DFT results

monoclinic Sn3SiS4Se4 [P2/m]; rev-vdW-DF2; theoretical direct band gap: 0.796 eV
orthorhombic TiNb4 [Fmmm]; RPA@r2SCAN (remark: doubtful: it includes the strain energy of another functional's geometry); E_f: 0.03 eV per atom